Computed values

Ta7Pd6 [R-3m, rhombohedral] / EAM (force field) / compression modulus 193 GPa
C10H14O4Pt [P-1, triclinic], 2 GPa / HISS / theoretical minimum direct band gap 4.011 eV
Hf4Ru3Zn [P4/mmm, tetragonal], 6 GPa / r²SCAN / electronic DOS in a window of about ±0.2 eV centered on the Fermi energy 0.215 states/eV per atom
NbNi4 [R-3m, rhombohedral] / r²SCAN / formation energy per atom 0.2 eV atom⁻¹
Sc2ZrNiCu2Al3 [Amm2], +0.75% biaxial strain in the (100) plane / r²SCAN / V/N 16 Å^3/atom
α-AgGaO2 [R-3m, rhombohedral], (0001) plane strained biaxially by +2.25% / SevenNet-l3i5 (machine-learned potential) / strain energy 9.264 meV per atom / average in-plane normal stress (+ tensile, − compressive) 5.040 GPa
Mg7MnO8 [P4/mmm, tetragonal], ε_[110] = +1%, uniaxial / mBJ / net magnetization 0.3 μB/atom
Cu9In2Ge [P4/mmm, tetragonal] / PBEsol / formation energy per atom 0.0 eV atom⁻¹
C6H2Br2N2O [P2_12_12_1, orthorhombic] / rVV10 (remark: doubtful) / directional harmonic mean hole mass ⟨1/m_h*⟩⁻¹ 6.223 mₑ
BaVCl6 [R-3, rhombohedral], parallel (FM) spin order / BLYP / highest spin magnetic moment among all atomic sites 0.916 μ_B
Fe4Ir2GaGe [P-4m2, tetragonal] / r²SCAN / compression modulus 203 GPa
monoclinic CBr4 [C2/c, monoclinic], 4 GPa / HSE06+D3(BJ) / electron band mass 1.56 mₑ
HfTaGe [P4/nmm, tetragonal], 2.5 GPa / r²SCAN / electronic DOS in a window of about ±0.2 eV centered on the Fermi energy 0.325 states/eV per atom
CoNiB [Aem2], -0.75% biaxial strain in the (100) plane / PBEsol (remark: doubtful) / net magnetization 0.2 μB/atom
YVNi4 [F-43m] / PBEsol (remark: not the ground state) / V/N 13 Å^3/atom
Ga2AlAs3 [Cm, monoclinic] / PET-OMat-S+D3(BJ) (machine-learned potential) / lowest q = 0 optical phonon frequency ν_opt (minus sign if imaginary) 55.99 cm^-1
Ca6STeSe4 [C2/m] / r²SCAN / calculated density 3.703 g/cm3 / mean nearest-neighbor separation 2.926 Å / lattice parameter a 7.329 Å / lattice parameter b 12.69 Å / unit-cell edge length c 7.317 Å / lattice parameter β (conventional cell) 109.3 degrees
Fe2Ir2Co2GaSi [P-4m2, tetragonal] / PBEsol / calculated density 12.11 g/cm3 / mean nearest-neighbor separation 2.495 Å / lattice parameter a 3.892 Å / unit-cell edge length c 6.441 Å / mean distance between the iron site and the 8 closest atoms 2.527 Å
MgMnTeO6 [P312, trigonal], 8 GPa / LDA (remark: not the ground state) / electron band mass 0.91 mₑ
α-B [R-3m, rhombohedral], ε_[11-20] = +0.8%, uniaxial / r²SCAN (remark: doubtful: two programs disagree under PBEsol) / electron band mass 0.63 mₑ; vs experiment: unstrained B (β-rhombohedral, R-3m): electron mass = 4.5 m_e
MgCdBe2S4 [P3m1, trigonal] / r²SCAN / formation energy per atom -1.1 eV atom⁻¹
TaNbMo8 [P4/m], -0.5% biaxial strain in the (100) plane / PBEsol / V/N 16 Å^3/atom
FeAlSn [I4mm, tetragonal], (001) plane strained biaxially by +0.75% / LAK (remark: doubtful) / V/N 17 Å^3/atom
Pd4In3Sn3 [P2/c, monoclinic] / r²SCAN / V/N 21 Å^3/atom
Mg3Pd4Ga2 [P-3m1, trigonal] / revTPSS / electronic DOS in a window of about ±0.2 eV centered on the Fermi energy 0.367 states/eV per atom
Nb3AlN [Cmcm, orthorhombic] / PBEsol (remark: without LO-TO splitting) / maximum zone-center phonon frequency (no LO-TO splitting) 574 cm^-1
Ti2PtS4Se2 [Cm, monoclinic] / rev-vdW-DF2 / formation energy per atom -1.0 eV atom⁻¹
MoWCoNi2Si4 [C2], C2 order with 0% unlike pairs / r²SCAN / V/N 14 Å^3/atom
Nb4W2Mo3 [P-3m1, trigonal], (0001) plane strained biaxially by -0.5% / mBEEF / theoretical bandgap energy 0.0 eV
Rh3Ni3Ru2Al8 [P4/mmm, tetragonal] / r²SCAN / electronic DOS in a window of about ±0.4 eV centered on the Fermi energy 0.327 states/eV per atom
K2Au2ZrTe4 [C222, orthorhombic] / PET-MAD-S 1.6 (machine-learned potential) / formation energy per atom -0.8 eV atom⁻¹
TiPt2CoGe2 [P-6m2, hexagonal], 9 GPa / PBEsol / electronic DOS in a window of about ±0.2 eV centered on the Fermi energy 0.918 states/eV per atom / spin polarization near E_F -3.17 % / highest spin magnetic moment among all atomic sites 0.333 μ_B